First-principles data

## InSnBi in Pnma
r2SCAN+rVV10 results
V/N: 29.1 Å³/atom

## Ba$_2$Rh$_2$Sn in Immm, orthorhombic
DFT-r2SCAN results
rigidity modulus: 17 GPa
E: 46 GPa

## BaZn2O3 in Cmc21, (010) surface
DFT-r2SCAN results
ionization energy: 4.74 eV

## Zr$_3$Tc$_2$Al in P4/mmm, tetragonal
DFT-r2SCAN results
magnetic moment per atom: 0.00 μB per atom

## Zr$_4$GeC$_2$ (130) in Cmcm, orthorhombic
r2SCAN+rVV10 results
specific surface energy: 1.92 J/m^2

## Tb3P2S in Immm
r2SCAN+rVV10 results
volumetric mass density: 7.09 g/cm3
formation energy ΔE$_{cp}$ relative to the most competing phases: -6 meV/atom
DOS at E$_F$: 0.23 per eV per atom

## HgCu₄Dy (210) surface in F4̄3m, cubic
DFT-r2SCAN results
specific surface energy: 1.59 J/m^2

## Y$_6$Ga$_3$O$_2$ (001) in I4/mmm, tetragonal
r2SCAN+rVV10 results
E$_{vac}$ − E$_F$: 2.85 eV

## Ag$_{16}$Cu$_8$AuP$_7$Se$_{32}$ in P1, triclinic
DFT-r2SCAN results
K$_0$: 44 GPa

## AgAuSe in Cmcm, orthorhombic
DD-r2SCANH with spin-orbit coupling results
calculated bandgap: 1.23 eV

## ilmenite zinc metastannate
r2SCAN+rVV10 results
formation energy from the elements: -1.79 eV per atom

## wurtzite-stannite Cu$_2$HgGeS$_4$, magnesium interstitial defect
r2SCAN, against HSE06's band edges results
donor level below the CBM: 0.23 eV
ionisation energy of the defect's deepest level with respect to the closer band edge: 0.23 eV

## Zr4BN in Imma, (101) surface
the study of adsorption in BEEF-vdW (on RPBE's structures) results
BEEF-vdW error estimate for E$_{ads}$(H): 0.13 eV
Bayesian error estimate for the OH adsorption energy (BEEF-vdW): 0.34 eV
BEEF-vdW ensemble uncertainty in the adsorption energy difference between H and OH: 0.22 eV

## HfAu$_2$Zn in Fm$\bar{3}$m, cubic, neutral missing zinc atom
DFT-r2SCAN results
vacancy-induced change in total magnetic moment: 0.00 Bohr magnetons

## cotunnite (lead chloride), gap: G0W0
the Bethe-Salpeter equation (on r2SCAN's bands) results
BSE binding energy of the lowest singlet exciton: 0.438 eV
first bright exciton energy above S$_1$: 0.000 meV
energy of the first non-dark singlet exciton relative to the lowest singlet: 0.000 meV
total oscillator strength per unit volume of the lowest-energy bright exciton: 0.30 per nm³
polarization-maximized oscillator strength of the lowest bright excitonic transition: 0.9 per nm³
singlet–triplet energy gap ΔE$_{ST}$: 332.4 meV

## MnCoGa in P4/nmm
DFT-r2SCAN results
remark: the magnetic order is undecided
largest atomic magnetic moment: 3.51 Bohr magnetons
magnetisation μ$_{0M}$: 0.29 T
spin polarization ratio at the Fermi energy (absolute value): 12 %
magnetic energy difference ΔE = E$_{other}$ − E$_{FM}$ (lowest-energy other order): -136 meV per magnetic atom

## ordered Mg$_{0.2}$Zn$_{0.8}$Se in P3m1, trigonal
DFT-r2SCAN results
r2SCAN high-frequency relative permittivity: 5.86

## YZr$_3$N$_4$ in Pm$\bar{3}$m, cubic
DFT-PBEsol results
formation energy from the elements: -1.89 eV per atom

## ZrMoN2 in P63/mmc, ion: Cu, by: interstitial, directions: 1
r2SCAN (on a learned potential's structures, which DFT didn't relax again where its forces were small, with any size correction from that potential's own relaxations) results
lowest energy barrier for long-range migration of interstitial Cu: 1.263 eV

## Li$_3$GdS$_3$ in P$\bar{3}$1m, trigonal
DFT-r2SCAN results
volumetric mass density: 3.34 g/cm3
formation energy ΔE$_{cp}$ relative to the most competing phases: 35 meV/atom
E$_{coh}$: 4.31 eV per atom

## LiBaBS$_3$ (10$\bar{1}$) in P2$_1$/c, monoclinic
DFT-r2SCAN results
ionization energy: 4.86 eV

## Nb$_2$ReB$_2$ (111) in P4/mbm, tetragonal
DFT-r2SCAN results
specific surface energy: 3.42 J/m^2

## Y$_4$AgSe$_3$ in R$\bar{3}$m, rhombohedral
r2SCAN+rVV10 results
K$_0$: 79 GPa

## MnFe$_3$Al$_4$ (103) in P4/mmm, tetragonal
DFT-r2SCAN results
E$_{vac}$ − E$_F$: 4.50 eV